Simulation summary

## Ta_Ru at the Σ3 (112)[1-10] STGB in CsCl-type RuAl, one solute per 0.87 nm² of boundary area
RPBE results
remark: not checked against measurements
E_seg,min (from a substitutional site in bulk RuAl, negative if bound): -0.68 eV